{"compound": "Nb2Mo2C3", "space_group": "R-3m", "system": "2 + 2 superlattice", "method": "SOGGA", "calculated VBM–CBM gap [eV]": 0.00}
{"compound": "Y2TaNbO8", "space_group": "#82", "system": "superlattice, 1/1 stacking", "method": "MN12-SX", "absorption edge at α = 10 μm⁻¹ [eV]": 6.189, "reflectance R at λ = 589 nm [%]": 11.89, "n at 589 nm": 2.053, "optical constant k at λ = 589 nm": 0.000, "n at 193 nm": 2.736, "optical constant k at λ = 193 nm": 0.221}
{"compound": "RbCsKCu3P2", "space_group": "#166", "system": "superlattice, 2/2 stacking", "method": "DFT-PBEsol", "heat of formation [eV atom⁻¹]": -0.28}
{"compound": "TaTiCo6", "space_group": "I4mm", "system": "1 + 1 superlattice", "method": "EAM (force field)", "atomic volume [Å³ per atom]": 12.5}
{"compound": "Ta3Nb3Zn2", "space_group": "#148", "system": "superlattice, 2/2 stacking", "method": "DFT-r2SCAN", "atomic volume [Å³ per atom]": 17.1}
{"compound": "Au2InSn", "space_group": "#187", "system": "superlattice, 1/1 stacking", "method": "DFT-HSE06", "calculated VBM–CBM gap [eV]": 0.00}
{"compound": "Zr4Pt4SiGe3", "space_group": "Pm", "method": "DFT-r2SCAN", "heat of formation [eV atom⁻¹]": -1.12}
{"compound": "YAgO2", "space_group": "#194", "method": "DFT-PBEsol", "heat of formation [eV atom⁻¹]": -2.32}